Simulation summary

* HfRh₆Ge₃P (No. 187), arsenic replacing germanium (As_Ge), 1 of 9 replaced: r2SCAN+rVV10 (remark: doubtful: it includes the strain energy of another functional's geometry) substitution energy E_sub 0.1 eV
* Al₂PN (No. 123): RPA@r2SCAN energy of mixing ΔE_mix (reference states: AlN and AlP, both in space group Fm-3m) 629.9 meV atom⁻¹
* TiAl₂ (No. 141), manganese replacing aluminum (Mn_Al) (next to 6 Al and 6 Ti), 6.25% Mn doping: r2SCAN meta-GGA electronic density of states near the Fermi level (within about 0.4 eV) 0.463 states/eV per atom, near-EF spin polarization -5.05 %, net spin magnetization integrated over the cell 2.59 Bohr magnetons, largest atomic spin magnetic moment 3.265 Bohr magnetons
* AuAg (No. 51), (100) facet, thickness t = 11.9 Å: GGA-PBEsol E_surf 1.0 J m⁻²
* RaAl₂Te₄ (No. 97), cesium replacing radium (Cs_Ra), 1 of 4 replaced: r2SCAN meta-GGA a-axis length 8.941 Å, cell length c 6.714 Å, average distance from the dopant site to its 8 nearest neighbors 3.825 Å, relative change in mean atomic volume 1.839 %
* GaAl5As4Sb2 (P2), neutral As vacancy (site 1 of 3), 24-atom cell, from the pure elements: PBEsol+D3 (remark: doubtful: it includes the strain energy of another functional's geometry) formation energy 3.6 eV
* HfMoCr₄ (No. 216), tantalum replacing hafnium (Ta_Hf), 1 of 4 replaced: r2SCAN meta-GGA a-axis length 6.889 Å, average distance from the dopant site to its 16 nearest neighbors 2.877 Å, relative change in mean atomic volume -0.840 %
* CaMg₄Sn₃ (No. 123), neutral antisite calcium on the tin sublattice (Ca_Sn) (8-fold site), 32 atoms per supercell, pure elements as reference: r2SCAN meta-GGA formation energy 3.8 eV
* Bi₂Si₃O₉ (No. 176), silver replacing bismuth (Ag_Bi), 1 of 4 replaced: rev-vdW-DF2 net spin magnetization integrated over the cell 1.999 Bohr magnetons, largest atomic spin magnetic moment 0.639 Bohr magnetons
* SrPtZn (No. 62), palladium replacing platinum (Pd_Pt), 1 of 8 replaced: r2SCAN+SOC (remark: doubtful: it includes the strain energy of another functional's geometry) substitution energy E_sub 0.5 eV
* Ca₃Au₂Zn₂Sb₄ (No. 164), barium replacing calcium (Ba_Ca) (12-fold site), 1 of 9 replaced: r2SCAN meta-GGA substitution energy E_sub -0.3 eV
* stannite Cu2HgSiTe4 (I-42m), Bi substituting for Te, 1 in 16: r2SCAN meta-GGA substitution energy E_sub 1.1 eV